Computed values

DFT-LDA predicts that the (110) surface of MgPtCuIn [F-43m] (6.7 Å film) has a density of electronic states g(E) within roughly 0.2 eV on either side of the Fermi level of 0.432 states/eV per atom.